First-principles data

Task: estimate the r²SCAN result for NaCrPuO6 (P21/c).
Answer: net spin moment (with spin-orbit coupling) 2.87 μB per formula unit

Q: What does r²SCAN give for the strontium calcium nitride SrCaN₂ (C2/m) (at 300 K)?
A: The heat capacity weighted anharmonic linewidth percent of frequency is 2.0.

Task: estimate the r²SCAN result for BiCa₅Si₂ (I4/mcm).
Answer: nearest neighbours (Si–Si) 2.52 Å, nearest neighbours (Ca–Si) 3.06 Å and nearest neighbours (Ca–Bi) 3.35 Å

Q: What does r²SCAN with HSE06 band edges give for Mg4Nb2O9 (P-3c1) (remark: only lower bounds)?
A: The p type limit above valence band is 1.89 eV and the n type limit below conduction band is 0.37 eV.